Simulation summary

rVV10 gives a P-on-Te substitution (P_Te) (site 4 of 4) in TiGeTe₄ in Cmc2₁ (1 in every 24 substituted) a substitutional energy of 0.43 eV.

HSE06 gives an As-on-P substitution (As_P) in Mg₃Pb₃P₂TeO₁₄ in P321 (1 in every 4 substituted) (remark: doubtful: it includes the strain energy of another functional's geometry) a substitutional energy of 4.30 eV.

SevenNet-l3i5 (machine-learned potential) gives an As-on-Se substitution (As_Se) (site 1 of 3) in ordered W₀.₂₅Mo₀.₇₅Se₁.₅Te₀.₅ in Cm (1 in every 12 substituted) (remark: doubtful: it includes the strain energy of another functional's geometry) a substitutional energy of 0.91 eV.

r²SCAN+SOC predicts that Pb substituting for Mg (13-fold site) in Mg2Hf2Pt3 in R3m (1 in 8) (remark: doubtful: it includes the strain energy of another functional's geometry) has a substitutional energy of 1.77 eV.

rVV10 predicts that an Au-on-Sn substitution (Au_Sn) in Sn₂ZrF₈ in C2/m (1 in every 6 substituted) has a substitutional energy of 5.09 eV.

OFR2 predicts that a Pb-on-Mg substitution (Pb_Mg) in Mg₂Sc₂Au₃Zn in P4̄m2 (1 in every 8 substituted) (remark: doubtful: it includes the strain energy of another functional's geometry) has a substitutional energy of 0.81 eV.

HSE06 gives a Ge-on-Ga substitution (Ge_Ga) (9-fold site) in CaCo₂Ga₃ in Cmcm (1 in every 12 substituted) a substitutional energy of -0.07 eV.

PET-OMat-S (machine-learned potential) gives an As-on-Al substitution (As_Al) (site 2 of 2) in Al₄Zr₂C₅ in R3̄m (1 in every 12 substituted) a substitutional energy of 2.30 eV.

r²SCAN+SOC predicts that a Bi-on-Sb substitution (Bi_Sb) in ordered CaAuP₀.₅Sb₀.₅ in P3m1 (1 in every 9 substituted) has a substitutional energy of 0.87 eV.

SevenNet-0 (machine-learned potential) gives an O-on-S substitution (O_S) in Sc₂SbS in R3̄m (1 in every 7 substituted) a substitutional energy of -1.04 eV.

r²SCAN+SOC predicts that a Li-on-Ga substitution (Li_Ga) in Ca₃Ir₂Ga in R3̄c (1 in every 4 substituted) (remark: doubtful: it includes the strain energy of another functional's geometry) has a substitutional energy of 1.90 eV.

vdW-DF-cx gives a N-on-O substitution (N_O) (next to 2 Ti and 1 V) in WTi₂VO₈ in Cmmm (1 in every 16 substituted) (remark: not the ground state; doubtful: it includes the strain energy of another functional's geometry) a substitutional energy of 2.95 eV.

r2SCAN predicts that a P-on-O substitution (P_O) (site 1 of 5) in BaV₂O₆ in C222 (1 in every 18 substituted) has a substitutional energy of 6.06 eV.

LDA predicts that a Sb-on-P substitution (Sb_P) (site 1 of 6) in Ga₇P₆As in Cm (1 in every 12 substituted) (remark: doubtful: it includes the strain energy of another functional's geometry) has a substitutional energy of 0.83 eV.

r2SCAN predicts that a Cd-on-Pt substitution (Cd_Pt) in L12 Fe₃Pt in Pm3̄m (1 in every 8 substituted) (remark: doubtful: it includes the strain energy of another functional's geometry) has a substitutional energy of 1.96 eV.

r²SCAN+D3(BJ)-ATM gives an As-on-P substitution (As_P) (next to 4 Al) in ordered Ga₀.₅Al₂.₅N₂P in P3m1 (1 in every 8 substituted) a substitutional energy of 0.87 eV.

PET-MAD-S 1.6 (machine-learned potential) predicts that a Mg-on-Tl substitution (Mg_Tl) in Fr₂AgTlI₆ in Fm3̄m (1 in every 4 substituted) has a substitutional energy of -1.87 eV.

HSE06 gives a Cl-on-S substitution (Cl_S) in La₈P₃NS₃ in R3̄m (1 in every 6 substituted) a substitutional energy of 0.80 eV.

TM predicts that a Cd-on-Mg substitution (Cd_Mg) (next to 4 Pt and 4 Rh) in Mg₃RhPt₂ in P3̄m1 (1 in every 24 substituted) (remark: doubtful: it includes the strain energy of another functional's geometry) has a substitutional energy of 0.83 eV.

mBEEF predicts that a Sn-on-Bi substitution (Sn_Bi) in Ga₂SbBi in P4̄m2 (1 in every 8 substituted) (remark: doubtful: it includes the strain energy of another functional's geometry) has a substitutional energy of 0.18 eV.

MACE-MPA-0 (machine-learned potential) predicts that a Ge-on-P substitution (Ge_P) in CaZn₂P₂ in P3̄m1 (1 in every 12 substituted) has a substitutional energy of 1.49 eV.

PBEsol gives a S-on-N substitution (S_N) (site 4 of 8) in Y₃Sc₅N₈ in Cm (1 in every 16 substituted) a substitutional energy of 0.48 eV.

HSE06 predicts that Be substituting for Si in Hf5Si3 in P63/mcm (1 in 12) has a substitutional energy of 1.84 eV.

SevenNet-l3i5 (machine-learned potential) gives a Cr-on-Nb substitution (Cr_Nb) in Nb₃Ir in Pm3̄n (1 in every 24 substituted) a substitutional energy of 0.73 eV.

HSE06 predicts that a Ge-on-Si substitution (Ge_Si) (next to 3 Fe) in Zr₃FeSi₃ in C2/m (1 in every 18 substituted) (remark: doubtful: it includes the strain energy of another functional's geometry) has a substitutional energy of 0.65 eV.

r2SCAN predicts that a Ni-on-Mo substitution (Ni_Mo) in MoP₂ in Cmc2₁ (1 in every 12 substituted) has a substitutional energy of 2.22 eV.

vdW-DF-cx gives Sn substituting for In in CsCl-type RhIn in Pm-3m (1 in 16) (remark: doubtful: it includes the strain energy of another functional's geometry) a substitutional energy of 0.03 eV.

r²SCAN+D3(BJ)-ATM predicts that a Zr-on-Al substitution (Zr_Al) in BaAl₂O₄ in P6₃22 (1 in every 12 substituted) has a substitutional energy of 1.80 eV.

r²SCAN+D3(BJ) gives a Se-on-As substitution (Se_As) (site 3 of 4) in In₃Ga₃P₂As₄ in P1 (1 in every 8 substituted) (remark: doubtful) a substitutional energy of 0.06 eV.

TM gives an Y-on-La substitution (Y_La) in LaPtBN in P4/nmm (1 in every 8 substituted) (remark: doubtful: it includes the strain energy of another functional's geometry) a substitutional energy of -0.06 eV.

MACE-MPA-0 (machine-learned potential) predicts that a Co-on-Pd substitution (Co_Pd) in PtPdNi₆ in P4/mmm (1 in every 4 substituted) has a substitutional energy of -0.11 eV.

r²SCAN+SOC gives a Sc-on-Hf substitution (Sc_Hf) in Hf₂Ge in I4/mcm (1 in every 16 substituted) (remark: doubtful: it includes the strain energy of another functional's geometry) a substitutional energy of 0.23 eV.